Calculated properties

Within LDA, (Mg, Ta) co-doped rutile TiO<sub>2</sub> with 4 Mg and 8 Ta on Ti sites in 12 formula units (lowest arrangement found, stress-free, space group P42/mnm, the ideal rutile cell's axes a ≤ b, single domain at 0 K and fixed strain) (remark: the same calculation in r2SCAN+rVV10 missed its lab check; undoped rutile TiO2 comes out much too soft) is found to have an average static dielectric constant of 29.1, a static relative permittivity along the a axis of 28.5, a static dielectric tensor component ε<sub>bb</sub> of 28.5 and a zero-frequency relative permittivity for E ∥ c of 30.1.
Within LDA, perovskite (SrTiO<sub>3</sub>)_4 containing 3 substitutional Ba at Sr positions (lowest arrangement found, (001) film at -3% biaxial strain, space group P4mm, pseudocubic axes a ≤ b, single domain at 0 K and fixed strain) (remark: the same calculation in r2SCAN+rVV10 missed its lab check; for one orientation of the dopants; the cell is polar, so this may be a frozen ferroelectric's response; omits the quantum motion that keeps real SrTiO3 non-polar) is found to have an average static dielectric constant of 50.1, an out-of-plane ε(0) of 24.7, a static relative permittivity along the a axis of 62.8, a static dielectric tensor component ε<sub>bb</sub> of 62.8 and a zero-frequency relative permittivity for E ∥ c of 24.7.
Within r²SCAN+rVV10, monoclinic (P21/c) Hf0.5Zr0.5O2 with Sc on 6.25% of the cation sites and compensating vacancies on 1.56% of the O sites (clamped to the polar phase's (001) plane at 0% biaxial strain, in its own lowest orientation, one quasi-random Hf15Zr15Sc2O63 cell) (remark: not checked against measurements) is found to have a mean static relative permittivity at constant strain of 18.2, a zero-frequency out-of-plane permittivity, strain-clamped, with the long axis along the film normal and an in-plane twofold axis of 15.5, a mean optical dielectric constant of 4.71, a minimum principal static dielectric constant (clamped, constant strain) of 15.2, an ε<sub>2</sub>^S (static, ε<sub>1</sub>^S ≤ ε<sub>2</sub>^S ≤ ε<sub>3</sub>^S, principal values) of 19.5 and a maximum principal static dielectric constant, strain-clamped of 19.9.
titanium-doped Hf<sub>0.5</sub>Zr<sub>0.5</sub>O<sub>2</sub>, monoclinic P21/c polymorph, 12.5% cation-site doping (clamped to the polar phase's (001) plane at +2% biaxial strain, in its own lowest orientation, one quasi-random Hf14Zr14Ti4O64 cell) was studied in LDA (remark: not checked against measurements), where its mean static relative permittivity at constant strain equals 20.2, its out-of-plane static dielectric constant at constant strain, long and twofold axes lying in the film plane equals 23.7, its mean optical dielectric constant equals 5.39, its minimum principal static dielectric constant (clamped, constant strain) equals 16.4, its ε<sub>2</sub>^S (static, ε<sub>1</sub>^S ≤ ε<sub>2</sub>^S ≤ ε<sub>3</sub>^S, principal values) equals 20.6 and its maximum principal static dielectric constant, strain-clamped equals 23.7.